Computed values

Al2GaAgSc4 [R-3m, no. 166] by r2SCAN → electrons per atom (filled shells, Ga 4p) 2.5, band centre from the Fermi level (filled shells, Ga 4p) -2.68 eV, electrons per atom (filled shells, Al 3p) 2.6, band centre from the Fermi level (filled shells, Al 3p) -2.32 eV
Sr2GeSbTe5 [Cmc2_1, no. 36] by r2SCAN+rVV10 → electrons per atom (filled shells, Te 5s) 1.8, band centre from the Fermi level (filled shells, Te 5s) -11.48 eV, electrons per atom (filled shells, Te 5p) 4.7, band centre from the Fermi level (filled shells, Te 5p) -2.92 eV
silver(I) hexafluoroarsenate [Fm-3m, no. 225] by r2SCAN → electrons per atom (filled shells, F 2p) 5.6, band centre from the valence band top (filled shells, F 2p) -4.28 eV
vanadium-gallium [Cmcm, no. 63] by r2SCAN → electrons per atom (filled shells, V 3d) 3.9, band centre from the Fermi level (filled shells, V 3d) -1.49 eV, electrons per atom (filled shells, Ga 4s) 1.2, band centre from the Fermi level (filled shells, Ga 4s) -7.18 eV, electrons per atom (filled shells, Ga 4p) 2.7, band centre from the Fermi level (filled shells, Ga 4p) -2.82 eV
Zr4MnTe8 [C2/m, no. 12] by r2SCAN+rVV10 → electrons per atom (filled shells, Te 5p) 4.4, band centre from the Fermi level (filled shells, Te 5p) -3.21 eV
Sn4Pt3NiBa2 [P-4m2, no. 115] by r2SCAN → electrons per atom (filled shells, Ba 5p) 6.0, band centre from the Fermi level (filled shells, Ba 5p) -13.37 eV, electrons per atom (filled shells, Ni 3d) 9.0, band centre from the Fermi level (filled shells, Ni 3d) -1.42 eV, electrons per atom (filled shells, Pt 5d) 9.1, band centre from the Fermi level (filled shells, Pt 5d) -3.32 eV
RhAsSe [Pca2_1, no. 29] by r2SCAN → electrons per atom (filled shells, Se 4p) 4.3, band centre from the valence band top (filled shells, Se 4p) -3.61 eV
Zn2Ag5Ca [Immm, no. 71] by r2SCAN → electrons per atom (filled shells, Ag 4d) 9.9, band centre from the Fermi level (filled shells, Ag 4d) -4.98 eV, electrons per atom (filled shells, Zn 3d) 10, band centre from the Fermi level (filled shells, Zn 3d) -7.68 eV
MgNiSnO9P2 [Pnma, no. 62] by r2SCAN+U → electrons per atom (filled shells, P 3p) 1.0, band centre from the valence band top (filled shells, P 3p) -5.90 eV, electrons per atom (filled shells, O 2p) 5.1, band centre from the valence band top (filled shells, O 2p) -3.55 eV
SrRu2Ge2 [I4/mmm] by r2SCAN → electrons per atom (filled shells, Ru 4d) 7.6, band centre from the Fermi level (filled shells, Ru 4d) -2.09 eV, electrons per atom (filled shells, Ge 4s) 1.4, band centre from the Fermi level (filled shells, Ge 4s) -9.00 eV, electrons per atom (filled shells, Ge 4p) 2.9, band centre from the Fermi level (filled shells, Ge 4p) -3.18 eV
ZrTeS [R3m] by r2SCAN+rVV10 → electrons per atom (filled shells, Zr 4d) 2.7, electrons per atom (filled shells, Te 5s) 1.8, band centre from the Fermi level (filled shells, Te 5s) -11.13 eV, electrons per atom (filled shells, Te 5p) 4.3, band centre from the Fermi level (filled shells, Te 5p) -2.61 eV, electrons per atom (filled shells, S 3p) 4.6
SnHgCu2S4 [I-42m, no. 121] by r2SCAN → electrons per atom (filled shells, Sn 5p) 2.0, electrons per atom (filled shells, S 3p) 4.8, band centre from the Fermi level (filled shells, S 3p) -4.08 eV
InNb2B [R-3m, no. 166] by r2SCAN → electrons per atom (filled shells, Nb 4d) 4.1, band centre from the Fermi level (filled shells, Nb 4d) -2.48 eV, electrons per atom (filled shells, In 5s) 1.1, band centre from the Fermi level (filled shells, In 5s) -5.65 eV, electrons per atom (filled shells, In 5p) 2.1, band centre from the Fermi level (filled shells, In 5p) -2.91 eV
Cr2In2F7 [Cmmm, no. 65] by r2SCAN+U → electrons per atom (filled shells, In 5s) 1.2, band centre from the Fermi level (filled shells, In 5s) -4.33 eV, electrons per atom (filled shells, In 5p) 0.7, band centre from the Fermi level (filled shells, In 5p) -5.77 eV, electrons per atom (filled shells, Cr 3d) 4.3, band centre from the Fermi level (filled shells, Cr 3d) -2.35 eV
Ca8LaPd6 [R-3] by r2SCAN → electrons per atom (filled shells, La 5d) 2.4, band centre from the Fermi level (filled shells, La 5d) -2.31 eV, electrons per atom (filled shells, La 4f) 0.2, band centre from the Fermi level (filled shells, La 4f) -2.51 eV, electrons per atom (filled shells, Pd 4d) 9.6, band centre from the Fermi level (filled shells, Pd 4d) -3.03 eV
ordered Li2BaGe0.5Si0.5 [Pmm2, no. 25] by r2SCAN → electrons per atom (filled shells, Ba 5p) 6.0, band centre from the Fermi level (filled shells, Ba 5p) -14.24 eV, electrons per atom (filled shells, Ge 4s) 1.6, band centre from the Fermi level (filled shells, Ge 4s) -7.59 eV, electrons per atom (filled shells, Ge 4p) 4.4, band centre from the Fermi level (filled shells, Ge 4p) -1.31 eV
AcIBrF [R3m, no. 160] by r2SCAN+rVV10 → electrons per atom (filled shells, Br 4p) 5.3, band centre from the valence band top (filled shells, Br 4p) -1.77 eV, electrons per atom (filled shells, F 2p) 5.4, band centre from the valence band top (filled shells, F 2p) -4.70 eV
PtSrF6 [R-3, no. 148] by r2SCAN → electrons per atom (filled shells, Pt 5d) 7.3, band centre from the valence band top (filled shells, Pt 5d) -3.08 eV, electrons per atom (filled shells, F 2p) 5.6, band centre from the valence band top (filled shells, F 2p) -3.33 eV
ScY3S6 [P2_1/m, no. 11] by r2SCAN → electrons per atom (filled shells, Y 4d) 1.7, electrons per atom (filled shells, Sc 3d) 1.6, electrons per atom (filled shells, S 3p) 4.8, band centre from the valence band top (filled shells, S 3p) -2.30 eV
C18H16FN [P-1] by r2SCAN+rVV10 → electrons per atom (filled shells, F 2p) 5.2, band centre from the valence band top (filled shells, F 2p) -6.66 eV
ZnGdFrPo3 [Cmcm, no. 63] by r2SCAN+rVV10 → electrons per atom (filled shells, Gd 5d) 1.9, band centre from the valence band top (filled shells, Gd 5d) -2.51 eV, electrons per atom (filled shells, Gd 4f) 7.1, band centre from the valence band top (filled shells, Gd 4f) -5.47 eV, electrons per atom (filled shells, Zn 3d) 10, band centre from the valence band top (filled shells, Zn 3d) -7.09 eV
Al3IrLa3Ge2 [P-62m, no. 189] by r2SCAN → electrons per atom (filled shells, Al 3p) 2.0, band centre from the Fermi level (filled shells, Al 3p) -3.18 eV, electrons per atom (filled shells, Ge 4s) 1.3, band centre from the Fermi level (filled shells, Ge 4s) -8.45 eV, electrons per atom (filled shells, Ge 4p) 2.8, band centre from the Fermi level (filled shells, Ge 4p) -2.28 eV
Bi2Pt2ZrMg [I-42d, no. 122] by r2SCAN → electrons per atom (filled shells, Bi 6p) 3.7, band centre from the Fermi level (filled shells, Bi 6p) -3.69 eV
Y3Ga2Sn2 [Immm] by r2SCAN → electrons per atom (filled shells, Y 4d) 2.1, band centre from the Fermi level (filled shells, Y 4d) -1.82 eV, electrons per atom (filled shells, Ga 4s) 1.0, band centre from the Fermi level (filled shells, Ga 4s) -7.24 eV, electrons per atom (filled shells, Ga 4p) 2.4, band centre from the Fermi level (filled shells, Ga 4p) -3.11 eV
Al5Ru6Nb [Immm, no. 71] by r2SCAN → electrons per atom (filled shells, Nb 4d) 3.9, band centre from the Fermi level (filled shells, Nb 4d) -3.17 eV, electrons per atom (filled shells, Ru 4d) 7.5, band centre from the Fermi level (filled shells, Ru 4d) -2.20 eV, electrons per atom (filled shells, Al 3p) 2.0, band centre from the Fermi level (filled shells, Al 3p) -3.53 eV
RhRb4O4 [I4/m, no. 87] by r2SCAN → electrons per atom (filled shells, Rb 4p) 5.9, band centre from the valence band top (filled shells, Rb 4p) -10.75 eV, electrons per atom (filled shells, Rh 4d) 7.0, band centre from the valence band top (filled shells, Rh 4d) -3.29 eV, electrons per atom (filled shells, O 2p) 5.1, band centre from the valence band top (filled shells, O 2p) -2.00 eV
InAg2TlTe4 [I-4, no. 82] by r2SCAN+rVV10 → electrons per atom (filled shells, Tl 6s) 1.4, band centre from the valence band top (filled shells, Tl 6s) -6.80 eV, electrons per atom (filled shells, Tl 6p) 1.6, electrons per atom (filled shells, Ag 4d) 9.9, band centre from the valence band top (filled shells, Ag 4d) -3.97 eV, electrons per atom (filled shells, In 5s) 1.1
Sc8Ni2BaO15 [Cmc2_1, no. 36] by r2SCAN+U → electrons per atom (filled shells, Ba 5p) 5.9, band centre from the valence band top (filled shells, Ba 5p) -11.02 eV, electrons per atom (filled shells, Ni 3d) 8.2, band centre from the valence band top (filled shells, Ni 3d) -2.53 eV, electrons per atom (filled shells, Sc 3d) 1.2, band centre from the valence band top (filled shells, Sc 3d) -2.62 eV
La2FeIr3As4 [P-4m2] by r2SCAN → electrons per atom (filled shells, La 5d) 2.2, band centre from the Fermi level (filled shells, La 5d) -2.96 eV, electrons per atom (filled shells, La 4f) 0.2, band centre from the Fermi level (filled shells, La 4f) -1.87 eV, electrons per atom (filled shells, Fe 3d) 6.7, band centre from the Fermi level (filled shells, Fe 3d) -2.80 eV
In3AgPd2YLa2 [Amm2, no. 38] by r2SCAN → electrons per atom (filled shells, La 5d) 2.1, band centre from the Fermi level (filled shells, La 5d) -2.14 eV, electrons per atom (filled shells, La 4f) 0.2, band centre from the Fermi level (filled shells, La 4f) -1.62 eV, electrons per atom (filled shells, Y 4d) 1.9, band centre from the Fermi level (filled shells, Y 4d) -2.07 eV
SnCrGaO6 [P4_2nm, no. 102] by r2SCAN+U → electrons per atom (filled shells, Ga 4s) 0.5, band centre from the Fermi level (filled shells, Ga 4s) -6.36 eV, electrons per atom (filled shells, Ga 4p) 0.7, band centre from the Fermi level (filled shells, Ga 4p) -4.33 eV, electrons per atom (filled shells, Cr 3d) 3.9, band centre from the Fermi level (filled shells, Cr 3d) -3.83 eV
GaMgSb [Pnma, no. 62] by r2SCAN → electrons per atom (filled shells, Ga 4s) 1.8, band centre from the Fermi level (filled shells, Ga 4s) -5.19 eV, electrons per atom (filled shells, Ga 4p) 1.7, electrons per atom (filled shells, Sb 5s) 1.6, band centre from the Fermi level (filled shells, Sb 5s) -9.92 eV, electrons per atom (filled shells, Sb 5p) 4.1